Simulation summary

| Crystal | System | Method | Remark | Surface stress along the cell's 5.44 Å edge (positive if tensile) [N/m] | Surface stress perpendicular to the cell's 5.44 Å edge (positive if tensile) [N/m] | Magnitude of the shear surface stress along the cell's 5.44 Å edge [N/m] |
|---|---|---|---|---|---|---|
| free-standing (001)-cut slab of Pbca TiO2 (brookite) containing 6 layers of metal atoms | indexed in a 9.2 × 5.4 × 5.1 Å basis, double-sided H2O adsorption, 7 per side per 50 Å² cell | r²SCAN+rVV10 | not checked against measurements | 0.26 | 0.22 | 0.03 |